First-principles data

* Be-Au compound BeAu<sub>2</sub> in I4/mmm: LDA calculated band gap 0.00 eV